Computed values

At the rev-vdW-DF2 level, trifluoroacetylacetone (enol) adsorbed on bare Ru(0001) (undissociated, 0.99 molecules/nm²) shows a shortest interfacial C-Ru bond, adsorbate C to substrate Ru of 2.20 angstrom.